Computed values

TiPd6Au (P4/mmm, #123)
functional: r2SCAN
shear elastic modulus: 57.4 GPa
modulus of elasticity in tension: 156 GPa
Poisson ratio: 0.36
density ρ: 12.1 g/cm3
modulus of hydrostatic compression: 185 GPa
universal anisotropic index: 1.6

PtSi3As2 (P1, #1)
functional: r2SCAN shifted to the HSE06 gap
principal refractive index at 589 nm (axis inclined 43° to c): 4.86
589 nm refractive index along an indicatrix axis inclined at 27° to a: 4.95
refractive index at 589 nm for light polarized at 29° to b: 5.31

CeNi4B (P6/mmm, #191)
functional: r2SCAN
B0: 169 GPa

AuInS2 (P21, #4)
functional: r2SCAN+rVV10
conduction-band density-of-states effective mass: 0.91 m_0
conduction band effective density of states Nc at 300 K: 2.2e+19 cm^-3
energy difference between the first and second conduction bands: 1.17 eV
hole effective mass: 0.72 m_0
valence-band density-of-states effective mass: 2.0 m_0
valence band effective density of states Nv at 300 K: 7.2e+19 cm^-3

SbAsTeSe2 (R3m, #160)
functional: r2SCAN+rVV10
elastic stiffness C11: 99.7 GPa
elastic stiffness C12: 24.7 GPa
elastic stiffness C13: 19.9 GPa
elastic stiffness C33: 37.1 GPa
elastic stiffness C44: 19.1 GPa
elastic stiffness C14: -9.8 GPa

Sc2WRu5Si2 (P4/mbm, #127)
functional: r2SCAN
DOS at EF: 0.083 per eV per atom

Mn2Cu (P-1, #2)
functional: r2SCAN
3d-projected electron count per Mn site in the occupied bands: 5.6
barycentre of the filled part of the Mn 3d band referenced to the Fermi energy: -3.26 eV
3d-projected electron count per Cu site in the occupied bands: 9.7
barycentre of the filled part of the Cu 3d band referenced to the Fermi energy: -3.29 eV

Ti5MoNi4 (P4/mmm, #123)
functional: r2SCAN
remark: metallic, and in good metals electrons carry most of the heat
K/μ: 3.50
longitudinal speed of sound: 5.81 km/s
shear wave velocity: 2.64 km/s
vm: 2.98 km/s
Debye temperature: 369 K
κL,min: 1.1 W/m·K

BaRhPtIn2 (P4/nmm, #129)
functional: r2SCAN
B0: 82 GPa

TiV4S8 (P63/mmc, #194)
functional: r2SCAN
B0: 68 GPa

CuMg14MnO16 (Pmmm)
functional: r2SCAN+U
B0: 169 GPa

Zr2Cr3Ru (Cmcm)
functional: r2SCAN
Fermi-level DOS projected onto Zr 4d orbitals (per eV per Zr atom): 0.56
Fermi-level DOS projected onto Cr 3d orbitals (per eV per Cr atom): 0.57
Fermi-level DOS projected onto Ru 4d orbitals (per eV per Ru atom): 0.47

Y3CuZn2 (Cmmm, #65)
functional: r2SCAN
absolute value of the nuclear quadrupole coupling constant of zinc: 0.364 MHz
maximum zinc nuclear quadrupole resonance (NQR) frequency: 0.097 MHz

NbTeO5 (P1, #1)
functional: r2SCAN
hole mass along an axis tilted 20° from [1−1−1]: 0.94 m_0
hole mass along an axis tilted 6° from [11−1]: 4.0 m_0
hole mass along an axis tilted 23° from [101]: 9.4 m_0

CaNiGe (C2/m, #12)
functional: r2SCAN
interband contribution to ε2 at 0.5 eV: 42
interband contribution to ε2 at 0.75 eV: 30
interband contribution to ε2 at 1 eV: 26
interband contribution to ε2 at 1.25 eV: 23
interband contribution to ε2 at 1.5 eV: 21
interband contribution to ε2 at 2 eV: 11

Sr2PtScO6 (C2/m, #12)
functional: r2SCAN
magnetic moment at the Pt site: 0.33 Bohr magnetons